Simulation summary

Compound  Space group  System  measured  Functional  Result
NaScSe2  R-3m  -  -  hybrid DFT (HSE06)  computed least direct gap 3.05 eV; computed band gap with spin-orbit coupling 2.05 eV; density 4.08 g/cm³; energy above competing phases -131 meV/atom
CdAl<sub>16</sub>Sn<sub>7</sub>O<sub>32</sub>  Pm  (001) face  -  DFT (r2SCAN)  surface energy 1.02 J/m²
BaCu<sub>2</sub>O<sub>4</sub>  P2/m  -  -  DFT (r2SCAN)  density 4.96 g/cm³; energy above competing phases 34 meV/atom; cohesive energy 4.44 eV/atom
HfFe  Pm-3m  -  -  DFT (r2SCAN)  formation energy -0.13 eV per atom
SrMg2Ir  Cmcm  -  -  DFT (r2SCAN)  magnetic moment 0.00 μB per atom
ordered Ge<sub>0.5</sub>Si<sub>0.5</sub>  P-3m1  -  -  DFT (r2SCAN)  volume 21.4 Å³ per atom
Sr<sub>4</sub>LaBiTe<sub>4</sub>  I4/m  -  -  r2SCAN+rVV10  volume 37.0 Å³ per atom
KLu<sub>2</sub>CuS<sub>4</sub>  Cmcm  -  -  hybrid DFT (HSE06)  computed least direct gap 2.18 eV; computed band gap with spin-orbit coupling 2.02 eV
Ti<sub>9</sub>O<sub>2</sub>N<sub>8</sub>  P-1  -  -  DFT (r2SCAN)  shear modulus 163 GPa; Young's modulus 402 GPa
Ta2SiTe4  P21/c  -  -  QSGW  least direct gap by QSGW 0.66 eV
KBe2(BO3)F2  R32  -  density = 2.4 g/cm³ (single crystal)  DFT (r2SCAN)  density 2.44 g/cm³; energy above competing phases -26 meV/atom; cohesive energy 5.81 eV/atom
3R-molybdenum(IV) selenide  -  (11-20) face  -  r2SCAN+rVV10  surface energy 1.88 J/m²